When I4/mmm BaO2(110) on R-3m BaTiF6(11-20) is calculated with r²SCAN+rVV10 with HSE06 band edges, the valence band step from BaTiF6 to BaO2 is 4.67 eV and the conduction band step from BaTiF6 to BaO2 is 1.89 eV. When the KYS2(10-14) (R-3m)/ThO2(110) (Fm-3m) heterointerface, lattice match 2 is calculated with r²SCAN+rVV10 with HSE06 band edges, the valence band step from ThO2 to KYS2 is 1.64 eV and the conduction band step from ThO2 to KYS2 is -1.13 eV. We ran r²SCAN+rVV10 with HSE06 band edges on the LaAlO3(110) (Pm-3m)/Si(110) (Fd-3m) heterointerface, lattice match 2 and found that its valence band step from Si to LaAlO3 is -4.10 eV and its conduction band step from Si to LaAlO3 is -0.352 eV. In experiments on the interface of Si with LaAlO3 (amorphous), the valence band offset is 3.2 eV (Si's edge is the higher) and the conduction band offset is 1.8 eV (LaAlO3's edge is the higher, film). We ran r²SCAN+rVV10 with HSE06 band edges on P63/mmc LaSeF(0001) on P63/mmc WSe2(0001) and found that its valence band step from WSe2 to LaSeF is 0.753 eV and its conduction band step from WSe2 to LaSeF is 1.79 eV. We ran r²SCAN+rVV10 with HSE06 band edges on Fm-3m BaO(100) on C2/m As2Te3(100) and found that its valence band step from As2Te3 to BaO is -1.07 eV and its conduction band step from As2Te3 to BaO is 1.50 eV. When the InGaAs2(100) (P-4m2) [zincblende (110)]/Cu2O(110) (Pn-3m) heterointerface is calculated with r²SCAN+rVV10 with HSE06 band edges, the valence band step from Cu2O to InGaAs2 is 0.449 eV and the conduction band step from Cu2O to InGaAs2 is -0.944 eV. When the ZnPdF6(0001) (R-3)/InF3(0001) (R-3c) heterointerface is calculated with r²SCAN+rVV10 with HSE06 band edges, the valence band step from InF3 to ZnPdF6 is 0.480 eV and the conduction band step from InF3 to ZnPdF6 is -2.06 eV. When the MoTe2(0001) (P63/mmc)/ThS2(001) (Pnma) heterointerface, lattice match 2 is calculated with r²SCAN+rVV10 with HSE06 band edges, the valence band step from ThS2 to MoTe2 is -0.0800 eV and the conduction band step from ThS2 to MoTe2 is -0.519 eV.